First-principles data

[rev-vdW-DF2] reaction Mo((CH3)3CN)2* → Mo(CH3C(CH2)(CH3)N)((CH3)3CN)* + H* on Mo(110) (remark: this method missed its lab check; a ligand is bound by another atom than usual): activation barrier from the adsorbed reactant = 0.64 eV
[r²SCAN+rVV10//rev-vdW-DF2] reaction Al(N(CH3)2)(C2H5)* → Al(N(CH3)2)* + C2H5* on Al/Sc-terminated Al3Sc(111) (remark: the same calculation in rev-vdW-DF2 missed its lab check): activation barrier from the adsorbed reactant = 1.32 eV
[optB88-vdW//rev-vdW-DF2] CC(O)O(a) → CO2(a) + C(a) on the iridium (111) surface (remark: the same calculation in rev-vdW-DF2 missed its lab check): activation barrier from the adsorbed reactant = 0.51 eV
[r²SCAN+rVV10//rev-vdW-DF2] breakdown of CHC already adsorbed on Si-terminated TaSi2(10-12) into CH* and adsorbed C (remark: the same calculation in rev-vdW-DF2 missed its lab check): activation barrier from the adsorbed reactant = 1.21 eV
[RPBE//rev-vdW-DF2] the reaction B2* → 2 B* on Si-terminated MnP-type RhSi(011) (axes b < a < c) (remark: the saddle has no imaginary mode on a rigid slab): activation barrier from the adsorbed reactant = 1.30 eV
[optB88-vdW//rev-vdW-DF2] elementary step SiH3N(CH3)2* + * → N(CH3)2* + SiH3* on Si-terminated Mo3Si(110) (remark: the same calculation in rev-vdW-DF2 missed its lab check; the barrier may be too low, as DFT didn't follow the whole path): activation barrier from the adsorbed reactant = 1.52 eV, energy of the transition state relative to the gas-phase reactant = -0.57 eV
[optB88-vdW//rev-vdW-DF2] SiCl4(ads) → SiCl3(ads) + Cl(ads) on the Rh(111) surface (remark: the same calculation in rev-vdW-DF2 missed its lab check; the saddle is mainly another motion than the bond's breaking): activation barrier from the adsorbed reactant = 0.38 eV, energy of the transition state relative to the gas-phase reactant = -0.27 eV
[optB88-vdW//rev-vdW-DF2] the reaction SiI* → I* + Si* on Si/Ti-terminated C54-TiSi2(131) (axes a < b < c) (remark: the same calculation in rev-vdW-DF2 missed its lab check; the surface itself rearranges): activation barrier from the adsorbed reactant = 0.27 eV
[rev-vdW-DF2] fluorine transfer from adsorbed SiHF to the Si-terminated (10-11) surface of hexagonal MoSi2 to form adsorbed SiH (remark: this method missed its lab check): activation barrier from the adsorbed reactant = 0.34 eV
[r²SCAN+rVV10//rev-vdW-DF2] reaction acac* → CH3C(O)CC(CH3)O* + H* on Al-terminated RuAl(100), acac: acetylacetonate (remark: the same calculation in rev-vdW-DF2 missed its lab check): activation barrier from the adsorbed reactant = 0.82 eV
[optB88-vdW//rev-vdW-DF2] reaction Ni(tmeda)* → Ni* + tmeda* on Si-terminated NiSi2(111), tmeda: tetramethylethylenediamine (remark: the same calculation in rev-vdW-DF2 missed its lab check): activation barrier from the adsorbed reactant = 0.46 eV
[rev-vdW-DF2] CH3N(a) → CH3(a) + N(a) on CoSi2(110)-Co/Si (remark: this method missed its lab check): activation barrier from the adsorbed reactant = 2.34 eV
[RPBE//rev-vdW-DF2] CHCHCHCHCCHC(ads) → CCHCHCHCCHC(ads) + H(ads) on the Ru(10-11) surface: activation barrier from the adsorbed reactant = 0.25 eV
[rev-vdW-DF2] the reaction Al(Me-amd)(C2H5)* → Al(C2H5)* + Me-amd* on Al/Co-terminated CoAl(110), Me-amd: N,N'-dimethylacetamidinate (remark: this method missed its lab check): activation barrier from the adsorbed reactant = 0.18 eV
[rev-vdW-DF2] *Al(CH3)2ClI → *Al(CH3)2I + *Cl on theta-CuAl2(001) (Al-terminated) (remark: this method missed its lab check; a lower path, on which other bonds change too, may exist): activation barrier from the adsorbed reactant = 0.61 eV
[rev-vdW-DF2] AlH2F* ⟶ AlHF* + H* at the Al-terminated (110) facet of γ-phase TiAl (remark: this method missed its lab check; a bond is so stretched that an adsorbate may be little more than its pieces): activation barrier from the adsorbed reactant = 0.16 eV